Computed values

At the r2SCAN level, Ge6Ni (R-3m) shows a formation enthalpy of 0.0 eV per atom.
According to r2SCAN+rVV10, strontium hafnium selenide (SrHfSe3) (Cmcm) has a formation enthalpy of -1.9 eV per atom.
At the r2SCAN level, SiTe4 (P-4) shows a formation enthalpy of 0.0 eV per atom.
At the r2SCAN+rVV10 level, BeMgTe2 (P2/m) shows a formation enthalpy of -0.6 eV per atom.
According to r2SCAN, CaCoCuTiV (R-3m) has a formation enthalpy of -0.1 eV per atom.
According to r2SCAN, Au2Hf2O5 (C2/m) has a formation enthalpy of -2.5 eV per atom.
According to r2SCAN, BiS3Y (C2/m) has a formation enthalpy of -1.4 eV per atom.
At the r2SCAN+U+rVV10 level, FeNb2O7 (P2/c) shows a formation enthalpy of -2.4 eV per atom.
At the r2SCAN level, F15Ni3Sc (P63) shows a formation enthalpy of -2.1 eV per atom.
According to r2SCAN+D4, La2I2Br (C2/m) has a formation enthalpy of -1.6 eV per atom.
At the r2SCAN level, BiO4Si2 (P-1) shows a formation enthalpy of -2.6 eV per atom.
At the r2SCAN level, Al47Sc46Ta15 (Fm-3m) shows a formation enthalpy of -0.4 eV per atom.
At the r2SCAN level, B4Be8Si (R3m) shows a formation enthalpy of 0.0 eV per atom.
According to r2SCAN+rVV10, Au3V (P4/mmm) has a formation enthalpy of -0.1 eV per atom.
At the r2SCAN+rVV10 level, NaAsSe2 (Pc) shows a formation enthalpy of -0.6 eV per atom.
At the r2SCAN level, MgO3Ta (Pnma) shows a formation enthalpy of -3.0 eV per atom.